Calculated properties

Q: What does B3LYP give for GaGeInO4 (R3m)?
A: The computed smallest direct gap is 3.374 eV.